Simulation summary

Sc$_{5}$Sb$_{4}$Te (space group I4/m, #87) was studied in r²SCAN+rVV10, where its shear modulus equals 44 GPa and its Young modulus equals 110 GPa. Ca$_{3}$YPt$_{4}$(114) (space group I4/mmm, #139) was studied in r²SCAN, where its surface formation energy equals 0.92 J m-2.